Ni2In-type SrH2 by r²SCANh → formation energy -0.63 eV per atom; vs measured: SrH2 (α, PbCl2 type, Pnma): formation enthalpy = -177 kJ/mol (298 K)